Simulation summary

PET-OMat-S (machine-learned potential) predicts that orthorhombic InVO4 (+1.5% shear strain between [010] and [001]) has a frequency of the lowest Γ-point optical mode (negative values denote imaginary frequencies) of 100.4 cm⁻¹.

PBEsol gives Ni7Hg (space group Fm-3m) a frequency of the lowest Γ-point optical mode (negative values denote imaginary frequencies) of 90.25 cm⁻¹.

PBEsol predicts that Ru3As2 (space group P-3m1) (on the lattice of Ru3P2) has a frequency of the lowest Γ-point optical mode (negative values denote imaginary frequencies) of 158.3 cm⁻¹.

r²SCAN gives Na2MgZrSe4 (space group P2/m) (+0.5% biaxial strain in the (010) plane) a frequency of the lowest Γ-point optical mode (negative values denote imaginary frequencies) of 60.66 cm⁻¹.

HSE06 gives SrCa2LaNi (space group P4/mmm) (-0.75% biaxial strain in the (100) plane) a frequency of the lowest Γ-point optical mode (negative values denote imaginary frequencies) of 56.15 cm⁻¹.

r2SCAN+D3(BJ) gives alpha-CF4 (at 1 GPa) a frequency of the lowest Γ-point optical mode (negative values denote imaginary frequencies) of 48.40 cm⁻¹.

optB88-vdW gives HfSe2 (space group R-3m) a frequency of the lowest Γ-point optical mode (negative values denote imaginary frequencies) of 89.08 cm⁻¹.

LDA gives cubic VFeSb (at 2.5 GPa) a frequency of the lowest Γ-point optical mode (negative values denote imaginary frequencies) of 234.1 cm⁻¹.

MACE-MPA-0 (machine-learned potential) predicts that ScZrP2 (space group R-3m) has a frequency of the lowest Γ-point optical mode (negative values denote imaginary frequencies) of 152.9 cm⁻¹.

PET-OMat-S+D3(BJ) (machine-learned potential) predicts that C2H6Zn (space group P2_1/c) (at 2 GPa) has a frequency of the lowest Γ-point optical mode (negative values denote imaginary frequencies) of 71.07 cm⁻¹.

r²SCAN gives PdPt2Sb2 (space group R-3m) a frequency of the lowest Γ-point optical mode (negative values denote imaginary frequencies) of 67.89 cm⁻¹.

HSE06 predicts that Mg2YFe2 (space group I4/mmm) (remark: doubtful: the run may have ended in a false, metastable or unconverged electronic or spin state) has a frequency of the lowest Γ-point optical mode (negative values denote imaginary frequencies) of -349.2 cm⁻¹.

r²SCAN gives Cu5Si (space group P-62m) (-3% uniaxial strain along [11-20]) a frequency of the lowest Γ-point optical mode (negative values denote imaginary frequencies) of 108.3 cm⁻¹.

PBEsol predicts that Nb4AsP3 (space group C2) (+1.5% biaxial strain in the (001) plane) has a frequency of the lowest Γ-point optical mode (negative values denote imaginary frequencies) of 144.0 cm⁻¹.

MACE-MPA-0+D3(BJ) (machine-learned potential) gives NaZnP (space group P-6m2) a frequency of the lowest Γ-point optical mode (negative values denote imaginary frequencies) of 116.8 cm⁻¹.

PET-MAD-S 1.6 (machine-learned potential) gives ZnAl2SiN4 (space group I-42m) (on the lattice of ZnAl2GeN4) a frequency of the lowest Γ-point optical mode (negative values denote imaginary frequencies) of 209.6 cm⁻¹.

PET-OMat-S+D3(BJ) (machine-learned potential) predicts that Rb2HfCl4Br2 (space group I4/m) has a frequency of the lowest Γ-point optical mode (negative values denote imaginary frequencies) of 33.21 cm⁻¹.

PBEsol gives Mg2ZnO3 (space group Cc) (+2.4% biaxial strain in the (001) plane, other dimensions held) a frequency of the lowest Γ-point optical mode (negative values denote imaginary frequencies) of 119.7 cm⁻¹, an average ε_∞ of 3.603 and a n_∞ (orientational average) of 1.898.

r²SCAN gives RaCd2Sb2 (space group P-3m1) (on the lattice of RaCd2As2) a frequency of the lowest Γ-point optical mode (negative values denote imaginary frequencies) of 47.08 cm⁻¹.

PBEsol predicts that Cu2ZnHfS2Te2 (space group Fmm2) (at 4 GPa) has a frequency of the lowest Γ-point optical mode (negative values denote imaginary frequencies) of -48.64 cm⁻¹.

LDA gives MgCu2SnTe4 (space group P-42m) a frequency of the lowest Γ-point optical mode (negative values denote imaginary frequencies) of 41.41 cm⁻¹.

optB88-vdW gives SiSbSe3 (space group R-3) a frequency of the lowest Γ-point optical mode (negative values denote imaginary frequencies) of 38.03 cm⁻¹.

PET-OMat-S (machine-learned potential) predicts that CdGe4Te5 (space group I4/mmm) has a frequency of the lowest Γ-point optical mode (negative values denote imaginary frequencies) of -91.01 cm⁻¹.

SevenNet-l3i5 (machine-learned potential) gives YTiPO (space group P4/nmm) a frequency of the lowest Γ-point optical mode (negative values denote imaginary frequencies) of 56.40 cm⁻¹.

PBEsol predicts that MgMn3SeSTe2 (space group Pm) (on the lattice of MgCd3SeSTe2) has a frequency of the lowest Γ-point optical mode (negative values denote imaginary frequencies) of 43.73 cm⁻¹.

r2SCAN+rVV10 gives ZrNb2Te6 (space group P-31m) (on the lattice of ZrTi2Te6) a frequency of the lowest Γ-point optical mode (negative values denote imaginary frequencies) of 69.37 cm⁻¹.

r2SCAN+D3(BJ) gives HfTi2S6 (space group P-31m) (-1% biaxial strain in the (0001) plane) a frequency of the lowest Γ-point optical mode (negative values denote imaginary frequencies) of 73.38 cm⁻¹.

HSE06 predicts that PdAl2 (space group Fm-3m) (+6.75% shear strain between [110] and [001]) has a frequency of the lowest Γ-point optical mode (negative values denote imaginary frequencies) of 223.9 cm⁻¹.

r²SCAN gives MgZn2AsClI2 (space group Pm) a frequency of the lowest Γ-point optical mode (negative values denote imaginary frequencies) of 32.77 cm⁻¹, an average ε_∞ of 4.703 and a n_∞ (orientational average) of 2.169.

PBEsol predicts that Cd4SnSe5 (space group I4/mmm) (+1% uniaxial strain along [110]) has a frequency of the lowest Γ-point optical mode (negative values denote imaginary frequencies) of 30.81 cm⁻¹.

PET-OMat-S (machine-learned potential) gives NaGaO2 (space group R-3m) (+3% biaxial strain in the (0001) plane, other dimensions held) a frequency of the lowest Γ-point optical mode (negative values denote imaginary frequencies) of 143.8 cm⁻¹.

PBEsol gives KNaCdO2 (space group C2/m) (on the lattice of RbNaCdO2) a frequency of the lowest Γ-point optical mode (negative values denote imaginary frequencies) of 46.47 cm⁻¹.